Simulation summary

HSE06 gives LaCd in Cmcm a density of states within about 0.2 eV of the Fermi energy of 0.839 states/eV per atom and an average vF of 3.564 10⁵ m/s. OFR2 predicts that Nb2TiSiC4 in P3m1 (+4.5% shear strain between [1-100] and [0001]) has a density of states within about 0.2 eV of the Fermi energy of 0.457 states/eV per atom, an elastic strain energy of 4.593 meV/atom and a τ of 2.662 GPa. r2SCAN+SOC gives tetragonal zirconium hafnium copper nitride (ZrHf2CuN) in P4/mmm a density of states within about 0.2 eV of the Fermi energy of 0.417 states/eV per atom. LDA gives monoclinic Ta2Mo intermetallic in C2/m a density of states within about 0.2 eV of the Fermi energy of 0.869 states/eV per atom, an average vF of 5.327 10⁵ m/s, an orientationally averaged unscreened plasma frequency of 7.508 eV and a directionally averaged resistivity–mean free path product of 6.347 10⁻¹⁶ Ω m². BEEF-vdW gives tetragonal MoAgNi2 intermetallic in I-4m2 a density of states within about 0.2 eV of the Fermi energy of 1.210 states/eV per atom and an average vF of 2.076 10⁵ m/s. vdW-DF-cx gives SnGe2C in R3m (at 6 GPa) a density of states within about 0.2 eV of the Fermi energy of 0.092 states/eV per atom. PBEsol predicts that tetragonal tin lead silicide (Sn2PbSi5) in P-42m has a density of states within about 0.2 eV of the Fermi energy of 0.024 states/eV per atom, a polycrystalline shear modulus in the Voigt-Reuss-Hill approximation of 38.41 GPa, an aggregate Young's modulus Y (VRH) of 96.04 GPa, an elastic stiffness constant C11 of 101.0 GPa, an elastic stiffness constant C12 of 44.85 GPa and an elastic stiffness constant C13 of 46.08 GPa. r2SCAN gives tetragonal Mo2Ag2Cu intermetallic in I4mm (+2.4% uniaxial strain along [001], other dimensions held) a density of states within about 0.2 eV of the Fermi energy of 0.690 states/eV per atom, an elastic strain energy of 5.433 meV/atom and a uniaxial stress (tension positive) of 4.644 GPa. SCAN predicts that cubic TiTaMoAl intermetallic in F-43m (remark: doubtful: the average over energy may be far from the value at the Fermi level itself, and can even change the other way) has a density of states within about 0.2 eV of the Fermi energy of 0.292 states/eV per atom. r2SCAN gives tetragonal CuAuSn intermetallic in I4/mmm (+1.5% uniaxial strain along [110]) a density of states within about 0.2 eV of the Fermi energy of 0.285 states/eV per atom, an elastic strain energy of 0.849 meV/atom and a uniaxial stress (tension positive) of 0.931 GPa. LDA predicts that hexagonal HfTaAsP in P6_3mc has a density of states within about 0.2 eV of the Fermi energy of 0.403 states/eV per atom. OFR2 gives tetragonal YZrPb intermetallic in P4/nmm a density of states within about 0.2 eV of the Fermi energy of 0.715 states/eV per atom. HSE06 predicts that tetragonal Pd4Zn2AgSn intermetallic in P4/mmm (on the lattice of Pd4Zn2InSn) has a density of states within about 0.2 eV of the Fermi energy of 0.310 states/eV per atom. rVV10 predicts that rhombohedral indium telluride (In3Te4) in R-3m (+1.5% uniaxial strain along [1-100], other dimensions held) has a density of states within about 0.2 eV of the Fermi energy of 0.283 states/eV per atom, an elastic strain energy of 1.429 meV/atom and a uniaxial stress (tension positive) of 0.921 GPa. MS1 predicts that tetragonal LaRh2AsP in I4mm has a density of states within about 0.2 eV of the Fermi energy of 0.622 states/eV per atom. r2SCAN predicts that cubic Mo3Rh intermetallic in Pm-3n has a density of states within about 0.2 eV of the Fermi energy of 1.255 states/eV per atom, a polycrystalline shear modulus in the Voigt-Reuss-Hill approximation of 104.3 GPa, an aggregate Young's modulus Y (VRH) of 278.2 GPa, an elastic stiffness constant C11 of 510.3 GPa, an elastic stiffness constant C12 of 164.2 GPa and an elastic stiffness constant C44 of 73.34 GPa.